DFT results

[MACE-MPA-0 (machine-learned potential)] NbTaAl₂S₈ (C2, #5), under biaxial strain of +1.5% in the (001) plane: cell volume per atom = 28 Å³ per atom
[GGA-PBEsol] BaSr2Cl6 (P-6), -4.5% biaxial strain in the (0001) plane: orientationally averaged effective hole mass (harmonic average) = 1.179 m₀, elastic strain energy = 27.06 meV atom⁻¹, direction-averaged in-plane stress σ_ip (positive for tension) = -3.910 GPa
[GGA-PBEsol] WNbCN (Pmm2, #25): lattice parameter along the a axis = 2.839 angstrom, unit cell dimension b = 2.920 angstrom, unit-cell edge length c = 5.076 angstrom, crystal density = 11.95 g/cm3, average nearest-neighbor distance = 2.180 angstrom, minimum distance from N to its nearest neighbors = 2.197 angstrom
[GGA-PBE] boron monophosphide (BP), nanosheet: in-plane ⟨Y_2D⟩ = 135.8 N/m
[EAM (force field)] Al₅Cu (P3̄m1, #164) (remark: without LO-TO splitting): highest optical phonon frequency at Γ = 283 1/cm
[rVV10] MgCdPb2O4 (I4mm), +1.6% biaxial strain in the (001) plane, other dimensions held: computed energy band gap = 0.2 eV
[GGA-PBEsol] As₂Sb₂Se₃Te₃, nanosheet: computed energy band gap = 0.4 eV
[GGA-PBE] NiRu₂Si₆ (Immm, #71): cell volume per atom = 14 Å³ per atom
[GGA-PBE] Si₄GeC₃ (Cm, #8), uniaxial [010] strain of +0.75% (remark: doubtful): elastic strain energy = 0.503 meV atom⁻¹
[revPBE] SnSi₂CGe₂ (P3m1, #156): cell volume per atom = 20 Å³ per atom
[r²SCAN+rVV10] Pb₆C₅Ge (P3m1, #156): DOS within ~0.4 eV of E_F = 0.175 states/eV per atom
[GGA-PBE] HgPb₃Se₄ (R3̄m, #166): crystal density = 8.277 g/cm3, average nearest-neighbor distance = 3.039 angstrom, lattice parameter along the a axis = 4.340 angstrom, unit-cell edge length c = 41.99 angstrom, average of the 6 shortest interatomic distances from the Hg site = 2.953 angstrom